Simulation summary

According to GGA-PBEsol, Th2 Zn1 (space group I4/mcm, No. 140) has an electronic DOS in a window of about ±0.2 eV centered on the Fermi energy of 1.115 states/eV per atom, an arithmetic mean of the Voigt and Reuss shear moduli of 33.29 GPa, an E$_{VRH}$ of 87.10 GPa, an elastic stiffness constant C$_{11}$ of 109.4 GPa, an elastic stiffness constant C$_{12}$ of 56.85 GPa and an elastic stiffness constant C$_{13}$ of 60.35 GPa.
At the GGA-PBEsol level, Cu4 Ni3 (space group I4/mmm, No. 139) (at a pressure of 8 GPa) shows an electronic DOS in a window of about ±0.2 eV centered on the Fermi energy of 0.866 states/eV per atom, a spin polarization ratio near the Fermi energy of -38.98 % and a highest spin moment of any atom of 0.373 μB.